| formula | case | functional | average length of the Co–N bonds [Å] | shortest H···H contact between neighboring molecules [Å] | min. intermol. C-H dist. [Å] | shortest C···C contact between neighboring molecules [Å] |
|---|---|---|---|---|---|---|
| solid Co(C8H17N4)2 (C8H17N4 has SMILES CN(C)N=CC=N[N-]C(C)(C)C) | molecular crystal, sp. gr. P-1, Z(primitive) = 2 | rev-vdW-DF2 | 1.942 | 2.11 | 2.75 | 3.34 |